First-principles data

## cubic lanthanum oxyfluoride(110) in F-43m, 8.2 Å film
DFT-PBE results
electron affinity: 1.11 eV

## GaAl3N4 in P3m1, (11-20) surface, 7.8 Å film
HSE06@PBE results
electron affinity: 2.87 eV

## Sb2Se3 in Pnma, sheet, 2 layers
PBE+D3(BJ) results
electron affinity: 4.22 eV
experimental value: Sb2Se3 (Pnma): electron affinity 4.15 eV

## geikielite (MgTiO3) in R-3, (0001) surface, 9.2 Å film
DFT-r2SCAN results
electron affinity: 1.93 eV